DFT results

crystal  case  theory  remark  base-10 logarithm of the reaction probability per incident gas molecule at 300 °C, if not blocked by the layer
reaction MoH2Cp2* → MoH2(Cp)* + (Cp)* on Mo(110) precovered with 1.1 (Cp) per nm²  in-plane cell area 1.75 nm²  harmonic transition-state theory on rev-vdW-DF2  this method missed its lab check on clean surfaces' barriers; the barrier may be far too high, as the path may not begin at the reactant's lowest pose; may be too fast, as any rise to the separated fragments isn't counted  0.0